First-principles data

As2Se3 (space group C2/m) / HSE06 with spin-orbit coupling / signed inversion gap at the HSE06 level (positive if normal, negative if inverted): 1.17 eV / HSE06+SOC band gap: 0.92 eV
Hg2PoTe (space group Cmmm) / HSE06 with spin-orbit coupling / signed inversion gap at the HSE06 level (positive if normal, negative if inverted): -0.45 eV
Bi2PbSe4 (space group R-3m) / HSE06 with spin-orbit coupling / signed inversion gap at the HSE06 level (positive if normal, negative if inverted): -0.04 eV / HSE06+SOC band gap: 0.04 eV / HSE06 topological band gap: 0.04 eV
zinc-blende HgSe (space group F-43m) / HSE06 with spin-orbit coupling / signed inversion gap at the HSE06 level (positive if normal, negative if inverted): -0.34 eV / HSE06+SOC band gap: 0.00 eV / HSE06 topological band gap: 0.00 eV